Task: estimate the r²SCAN, for the best-conducting or the mean polarisation result for Nb$_3$VO$_8$ (P$\bar{4}$m2, no. 115) (wavelength: 633, thickness: 10) (remark: above a zero of ε1 at 1.05 eV that is too damped to count).
Answer: lowest plasmon energy ħω_p (highest-conductivity or averaged polarization) 2.16 eV